SevenNet-l3i5 (machine-learned potential) gives Ce4TeSe3Cl4 in I4mm, tetragonal a formation energy from the elements of -1.91 eV/atom. PBEsol predicts that Mn2SiGe in P2_1, monoclinic has a V/N of 11.8 Å³/atom. PET-OMAD-S+D3(BJ) (machine-learned potential) gives arsenic-site tellurium (site 1 of 2) in Ga4As3Bi in C2, monoclinic (1 out of 18) an energy of substitution of 0.20 eV. PBEsol predicts that platinum-site indium (site 2 of 2) in tin platinum sulfide (SnPt4S10) in P-1, triclinic (1 out of 8) (remark: doubtful: it includes the strain energy of another functional's geometry) has an energy of substitution of 0.62 eV.